DFT results

monoclinic CuBS2 (space group P21) by r2SCAN → mean electron effective mass 0.93 m_e